DFT results

formula & case & functional & remark & result \\
\hline
oxygen vacancy (V_O) in low-density amorphous InGaZnO₄ (ρ = 5.24 g/cm³) & mean across sites & r2SCAN + transition-state theory & a learned potential made the glass; not checked against measurements & log10(rate/s⁻¹) at T = 100 °C, vacancy migration by the lowest-barrier single hop, charge +2 3.4 \\
an O vacancy holding two H in amorphous In-Ga-Zn oxide (In:Ga:Zn = 2:1:1) & mean over sites & HSE06 (relaxed in HSE06) + transition-state theory with r2SCAN prefactors & a learned potential made the glass; not checked against measurements; a larger cell would probably lower r2SCAN's barrier at some sites & common logarithm of the lowest-barrier rate per second for two H on metal sites combining into H₂, q = 0, 100 °C -4.6; common logarithm of the lowest-barrier rate per second for two H on metal sites combining into H₂, q = 0, 250 °C 0.7 \\